| Crystal | System | Functional | Remark | ΔrE for separately adsorbed species [eV] |
|---|---|---|---|---|
| reaction RuCl* → Ru* + Cl* on Ru/Si-terminated CsCl-type RuSi(110) precovered with 14.4 Si per nm² | lateral cell area: 0.97 nm² | optB88-vdW//rev-vdW-DF2 | this method puts whole depositions too far uphill; an adsorbed state may be short-lived; the surface itself rearranges | -0.32 |
| cleavage of AlCl3I* into AlCl3* and I* on the Al/Cu-terminated (101) surface of θ-phase CuAl2 | - | RPBE//rev-vdW-DF2 | this method puts whole depositions too far uphill | -0.89 |